DFT results

[r2SCAN+rVV10] Li7BiS2 [Pnma], neutral missing sulfur atom, sulfur-rich environment: defect formation energy = 5.0 eV
[DFT-r2SCAN] TaNbC [P3m1], neutral missing carbon atom, carbon-rich environment: defect formation energy = 3.4 eV
[DFT-r2SCAN] Be3TaN3 [P6_3/mmc], neutral missing nitrogen atom, nitrogen-rich environment: defect formation energy = 4.4 eV
[DFT-r2SCAN] Tl12Ru12O41 [I-4m2], neutral missing oxygen atom, oxygen-rich environment: defect formation energy = 0.6 eV